Computed values

Si30C10O55H30 model of organosilicate glass (SiCOH) with a methyl-to-silicon ratio of 1:3, reaction Si-O + HF → Si-F + H-O of one molecule with one Si-O bond, lowest found in a search over such bonds | r²SCAN+rVV10 (remark: barely checked against measurements; the glass is a bond-switching model; probably about 0.2 eV too low, to judge by coupled cluster on molecules) | transition-state energy (relative to the free gas and the empty glass) 0.51 eV
a-Al2O3 with an OH site density of 7.2 sites/nm², reaction O-H* + AlMe2(OiPr) → O-AlMe(OiPr)* + CH4 (AlMe2(OiPr) = isopropoxodimethylaluminium) at a full inhibitor layer of aniline (bound by aniline + OH* → C6H6N* + H2O; 4.5 per nm²), less one molecule per cell,, 1.11 nm² cell | ωB97M-V//r²SCAN+rVV10 (remark: not checked against measurements; an unconfirmed saddle; one patch of a glass that a learned potential made; other bonds change too; the slab has a lower form) | transition-state energy (relative to the separated reactants) -0.56 eV | activation barrier (from the adsorbed state) 0.62 eV | shift of the transition-state energy by the inhibitor (inhibited less uninhibited surface, each at its best site) 1.17 eV
a-TiO2 with an OH site density of 4.1 sites/nm², reaction [C6H6N]* + MoO2Cl2 → Cl* + [C6H6N]MoO2Cl at a full inhibitor layer of aniline (bound by aniline + OH* → C6H6N* + H2O; 2.7 per nm²), less one molecule per cell,, 1.46 nm² cell | r²SCAN+rVV10 (remark: not checked against measurements; a higher saddle may lie on the way; an unconfirmed saddle; one patch of a glass that a learned potential made) | transition-state energy (relative to the separated reactants) -0.82 eV | activation barrier (from the adsorbed state) 0.63 eV
porous organosilicate glass (SiCOH) with two methyl groups to three Si (modelled as Si27C18O45H54), reaction Si-O + HCl → Si-Cl + H-O of one molecule with one Si-O bond, at one 1.61 Å bond picked as typical, with the attacked Si bonded to 4 O, and the leaving O to 2 Si at an angle of 149° to the bond | r²SCAN on r²SCAN+rVV10 geometries (remark: barely checked against measurements; the glass is a bond-switching model; probably about 0.2 eV too low, to judge by coupled cluster on molecules) | transition-state energy (relative to the free gas and the empty glass) 1.56 eV | activation barrier (from the molecule's lowest state beside the bond) 1.79 eV
a-HfO2 with an OH site density of 6.7 sites/nm², reaction O-H* + Ru(tmm)(CO)3 → O-Ru(CO)3(tmm·H)* (Ru(tmm)(CO)3 = tricarbonyl(trimethylenemethane)ruthenium) at a full inhibitor layer of butylphosphonic acid (bound by BuPO3H2 + OH* → PC4H10O3* + H2O; 3.3 per nm²), 1.19 nm² cell | rev-vdW-DF2//r²SCAN+rVV10 (remark: not checked against measurements; a higher saddle may lie on the way; from a constrained structure, not a true saddle; one patch of a glass that a learned potential made) | transition-state energy (relative to the separated reactants) 2.24 eV | activation barrier (from the adsorbed state) 2.77 eV | shift of the transition-state energy by the inhibitor (inhibited less uninhibited surface, each at its best site) 1.71 eV
vitreous ZrSiO4, reaction Zr-O + H2O → Zr-OH + H-O of one molecule with one Zr-O bond, at one 2.23 Å bond picked as typical, with the attacked Zr bonded to 7 O, and the leaving O to 4 Zr at angles of 97°, 109° and 140° to the bond | PBE0-D3(BJ) on r²SCAN+rVV10 geometries (remark: barely checked against measurements; a learned potential made the glass; other bonds change too; probably about 0.2 eV too low, to judge by coupled cluster on molecules; the search is unsure in glasses with a metal; the attacked bond doesn't fully break) | transition-state energy (relative to the free gas and the empty glass) 1.11 eV
a-SiCN:H (39 at.% H, Si36N22C28H54), reaction Si-CH3 + HBr → Si-Br + CH4 of one molecule with one Si-CH3 bond, mean over 3 typical bonds | r²SCAN on r²SCAN+rVV10 geometries (remark: barely checked against measurements; the glass is a bond-switching model; probably about 0.2 eV too low, to judge by coupled cluster on molecules; at some sites a higher saddle may lie on the way) | transition-state energy (relative to the free gas and the empty glass) 1.32 eV | activation barrier (from the molecule's lowest state beside the bond) 1.19 eV
hydroxylated monoclinic ZrO2(-111), with 4.5 bridging OH per nm², reaction MoCl5 → MoCl4* + Cl* at a full inhibitor layer of bis(dimethylamino)dimethylsilane (bound by SiMe2(NMe2)2 + H* → SiC4H12N* + C2H7N; 2.3 per nm²), less one molecule per cell,, 1.33 nm² cell | HSE06-D3(BJ)//r²SCAN+rVV10 (remark: not checked against measurements; from a constrained structure, not a true saddle) | transition-state energy (relative to the separated reactants) -3.14 eV | activation barrier (from the adsorbed state) 0.95 eV | shift of the transition-state energy by the inhibitor (inhibited less uninhibited surface, each at its best site) 0.28 eV